Calculated properties

When the Ca_Si defect in 4H-silicon carbide (P63mc) (4H polytype, charge -1, spin 1/2, on the quasi-cubic site of Si, about Cs symmetry, nucleus: C with 3 Si at 1.84 to 1.86 Å and 1 Ca at 2.23 Å, with the most spin) is calculated with HSE06, the carbon-13 contact hyperfine coupling is 67.8 MHz, the b(¹³C) (where A∥ = a + 2b) is 58.5 MHz, the Voronoi atomic spin population ρ is 0.618 electrons, the net s-electron spin within the atom's projector augmented-wave sphere is 0.021 electrons and the p-orbital spin population in the atom's PAW sphere is 0.331 electrons.